Simulation summary

monoclinic hafnia (P21/c, No. 14), substitutional S on the O site neighboring substitutional Si on the Hf site, charge +1, spin 1/2, on the O site with 4 Hf at a mean 2.20 Å, about C1 symmetry, nucleus: O with 3 Hf at 2.04 to 2.14 Å, 5.04 Å from the atom with the most spin / HSE06 (remark: this charge is never the stable one) / isotropic ¹⁷O HFCC -3.42 MHz / anisotropic part b of the ¹⁷O hyperfine interaction (A∥ = a_iso + 2b) -3.12 MHz / e²qQ/h for ¹⁷O 0.79 MHz / η 0.53 / spin density integrated over the atom's Voronoi cell 0.018 electrons / s-orbital spin population in the atom's PAW sphere 0.001 electrons
HfZrO4 (HZO) (Pc, No. 7), substitutional C on the O site neighboring substitutional F on the O site, polar orthorhombic phase, Hf and Zr in alternate (001) planes, charge 0, spin 1/2, on the O site with 1 Hf and 2 Zr at a mean 2.11 Å and the O site with 2 Hf and 2 Zr at a mean 2.19 Å, about C1 symmetry, nucleus: O with 2 Hf at 2.12 to 2.23 Å and 2 Zr at 2.15 to 2.27 Å, 2.55 Å from the atom with the most spin / PBEsol on HSE06 geometries (remark: this charge is never the stable one) / isotropic ¹⁷O HFCC -18.4 MHz / anisotropic part b of the ¹⁷O hyperfine interaction (A∥ = a_iso + 2b) -9.37 MHz / e²qQ/h for ¹⁷O -0.95 MHz / spin density integrated over the atom's Voronoi cell 0.064 electrons